First-principles data

formula, space group, case, method, remark, highest phonon energy [meV]
orthorhombic WGe2, #62, -, r²SCAN, -, 36
cubic ErNi4Cd, #216, -, r²SCAN, -, 38
zincblende AlP, #216, hole carriers, PBEsol on HSE06 bands with spin–orbit coupling, The power factor isn't converged with the carriers' mesh of wavevectors, 61
tetragonal Ta4NbW, #123, -, PBEsol with spin–orbit coupling, -, 26
cubic Ti2C, -, -, r²SCAN, -, 90
monoclinic Ni3Sn4, #12, -, r²SCAN, -, 30
rhombohedral Sr2N, #166, -, r²SCAN, -, 51
rhombohedral Sc2SiTe, #166, -, PBEsol with spin–orbit coupling, -, 42
CsCl-type HfRu, -, -, r²SCAN, -, 28
InP, -, n-type carriers, PBEsol on HSE06 bands, -, 42
hexagonal YPdIn, #189, -, r²SCAN, -, 23
hexagonal Hf4BiAsP2, #187, -, PBEsol with spin–orbit coupling, -, 50
D03 TaW3, -, -, PBEsol with spin–orbit coupling, -, 26
monoclinic IrTe2, #12, -, r²SCAN, -, 26
Y3Ir2In3, P-62m, -, r²SCAN, -, 24
tetragonal TiTa5Ir2, #115, -, PBEsol with spin–orbit coupling, -, 43
corundum-type Ga2O3, -, hole carriers, PBEsol on HSE06 bands, The power factor isn't converged with the carriers' mesh of wavevectors, 88
Mg4AuIn2, I4/mmm, -, r²SCAN, -, 35
cubic BaPtSi, #198, -, r²SCAN, -, 45
trigonal HfCu2P2, #164, -, PBEsol with spin–orbit coupling, -, 49
ZrIn2, I41/amd, -, r²SCAN, -, 25
Hf3Cu4Ge2, P-62m, -, r²SCAN, -, 33
tetragonal Sr2IrPt3Al4, #115, -, PBEsol with spin–orbit coupling, -, 44
hexagonal ThRh2, #194, -, r²SCAN, -, 20